DFT results

rhombohedral ZrOHI (R3̄m), at 8 GPa / HSE06+D3(BJ) / calculated smallest direct gap: 3.232 eV
Be2Cd3Se5 (R3m) / r²SCAN / calculated smallest direct gap: 1.392 eV